Calculated properties

PbThO<sub>3</sub> (lead thorium oxide) [Pm-3m, No. 221] by r²SCAN with spin-orbit coupling → energy separation between the valence-band maximum and the split-off band in r2SCAN 1.683 eV, VB-edge spin splitting Δ<sub>v</sub> from r2SCAN 0.000 meV, α<sub>R</sub> (VBM, r2SCAN) 0.00 eV Å, conduction-band-edge spin splitting calculated with r²SCAN 0.000 meV, CBM Rashba splitting parameter calculated with r²SCAN 0.00 eV Å
RbBaIrH<sub>6</sub> (rubidium barium iridium hydride) [F-43m, No. 216] by r²SCAN with spin-orbit coupling → energy separation between the valence-band maximum and the split-off band in r2SCAN 0.585 eV, VB-edge spin splitting Δ<sub>v</sub> from r2SCAN 0.000 meV, α<sub>R</sub> (VBM, r2SCAN) 0.00 eV Å, conduction-band-edge spin splitting calculated with r²SCAN 6 meV, CBM Rashba splitting parameter calculated with r²SCAN 0.13 eV Å